r2SCAN+rVV10 predicts that PbAlCl5 in No. 15 has a VB1–VB2 splitting of 0.77 eV.

r2SCAN shifted to the HSE06 gap predicts that Ag2F3 in No. 15 has a theoretical excess of the optical onset over the energy gap of 0.09 eV, a direct absorption onset at α = 10 μm⁻¹ of 2.40 eV, a coefficient of direct absorption for 589 nm light of 0.00 per μm and an ideal PCE at 0.5 μm absorber thickness (direct transitions only) of 14.7 %.

DFT-r2SCAN predicts that SrPd2Au4 in No. 139 has an average interband contribution to Im(ε) in the 800–2500 nm range of 38.

DFT-r2SCAN gives VCrSi4 in No. 3 a slope of ln(magnetic moment) vs. ln(volume) of 2.22 and a B of 194 GPa.